antiperovskite Mn4N (space group Pm-3m) / r²SCAN / magnetisation μ0M 1.08 T / electron spin polarisation at εF -19 %; vs measured: saturation magnetisation 0.23 T (cubic, 298 K)
In6WO12 (space group R-3) / r²SCAN / orientationally averaged static dielectric constant ε(0) 30.7 / mean energy ⟨ħω⟩ of the polar phonon modes 61 meV / mean phonon energy 42 meV